Calculations on LaSi2P2N7 [Pmn21, no. 31] with DFT-r2SCAN yield a net magnetic moment μ of 0.0 μB per atom. With DFT-r2SCAN, we obtain for RbTl(BF4)2 [R-3m, no. 166] a net magnetic moment μ of 0.0 μB per atom. Calculations on 2H-silver indium oxide with r²SCAN+rVV10 yield a net magnetic moment μ of 0.0 μB per atom. Calculations on TaPt [Cmcm, no. 63] with DFT-PBE yield a net magnetic moment μ of 0.0 μB per atom. Calculations on Li3AgTe2 [Ibam, no. 72] with DFT-r2SCAN yield a net magnetic moment μ of 0.0 μB per atom. Calculations on PbCu2SiS4 [P31, no. 144] with DFT-r2SCAN yield a net magnetic moment μ of 0.0 μB per atom. Calculations on Ca3Ni8Rh [R-3m] with DFT-r2SCAN yield a net magnetic moment μ of 0.3 μB per atom. With r²SCAN+rVV10, we obtain for silver hydride (AgH) [F-43m, no. 216] a net magnetic moment μ of 0.0 μB per atom.